DFT results

Crystal & System & Theory & Remark & Electron affinity [eV] \\
\hline
Bi1 Sb1 Se1 Te2 & 2D form, uniaxial ΔL/L_0 = +1.5% along the in-plane direction orthogonal to a shortest lattice vector & PBE0@PBE & - & 4.18 \\
Mo1 S2 & 2D form, biaxial in-plane strain ε = -1.2% & HSE06@PBE & - & 3.67 \\
Ge1 Se1 & 2D form & LDA & - & 3.58 \\
Br1 Hf1 N1 & 2D form & SCAN & - & 4.28 \\
Ga1 S1 & 2D form, same cell size and shape as GaSe & PBEsol & - & 4.54 \\
NbSeI2 & sheet, +2.4% biaxial strain in its plane & PBE & - & 4.36 \\
HfZrP2F2 & sheet & PBE & doubtful & 4.98 \\
SnO & sheet, -1% biaxial strain in its plane & HSE06 & - & 2.69 \\